{"compound": "Fe4Ti3ZrSb4", "space_group": "P-43m", "system": "partner: sapphire(0001)", "method": "r²SCAN", "W_ad on α-Al2O3(0001) (r2SCAN) [J/m^2]": 2.24}
{"compound": "ZnOsHf2", "space_group": "P4/mmm", "method": "r²SCAN", "W_ad on α-Al2O3(0001) (r2SCAN) [J/m^2]": 1.30, "W_adh/(2γ_film) on a sapphire(0001) substrate calculated with r²SCAN": 0.33}
{"compound": "NiMoHfB2", "space_group": "Imm2", "system": "partner: sapphire(0001)", "method": "r²SCAN", "W_ad on α-Al2O3(0001) (r2SCAN) [J/m^2]": 2.61, "W_adh/(2γ_film) on a sapphire(0001) substrate calculated with r²SCAN": 0.38}
{"compound": "Mo2Ta3B2", "space_group": "Cmmm", "system": "partner: sapphire(0001)", "method": "r²SCAN", "W_ad on α-Al2O3(0001) (r2SCAN) [J/m^2]": 0.93, "W_adh/(2γ_film) on a sapphire(0001) substrate calculated with r²SCAN": 0.14, "interfacial energy with sapphire(0001) (r2SCAN) [J/m^2]": 4.26}
{"compound": "Hf3Ti3BeGe2", "space_group": "P-62m", "system": "partner: sapphire(0001)", "method": "r²SCAN", "W_ad on α-Al2O3(0001) (r2SCAN) [J/m^2]": 1.74}
{"compound": "Ni2MoTa3B4", "space_group": "Amm2", "method": "r²SCAN", "W_ad on α-Al2O3(0001) (r2SCAN) [J/m^2]": 2.10, "W_adh/(2γ_film) on a sapphire(0001) substrate calculated with r²SCAN": 0.33}
{"compound": "Zr6CuSn2", "space_group": "P-62m", "system": "partner: sapphire(0001)", "method": "r²SCAN", "W_ad on α-Al2O3(0001) (r2SCAN) [J/m^2]": 2.79, "W_adh/(2γ_film) on a sapphire(0001) substrate calculated with r²SCAN": 0.78}
{"compound": "Sn3CuTi5", "space_group": "P63/mcm", "system": "partner: sapphire(0001)", "method": "r²SCAN", "W_ad on α-Al2O3(0001) (r2SCAN) [J/m^2]": 2.13, "W_adh/(2γ_film) on a sapphire(0001) substrate calculated with r²SCAN": 0.68}